DFT results

r2SCAN meta-GGA predicts that Al/P co-doped tetragonal HfO2 (P42/nmc) with 6.25% Al and 6.25% P on the cation sites (fully relaxed Hf28Al2P2O64 supercell, one special quasi-random structure) (remark: the same calculation in r2SCAN+rVV10 missed its lab check; the tetragonal cell is distorted, and is tetragonal only on average) has an energy relative to the monoclinic phase of -22.0 meV per formula unit.